r²SCAN run on GaAl2As3 (Imm2), (010) surface, 18.3 Å film finished: avg. NN distance r_NN = 2.445 angstrom, film thickness t from the outermost nuclear positions = 16.52 angstrom, min. internuclear distance = 2.419 angstrom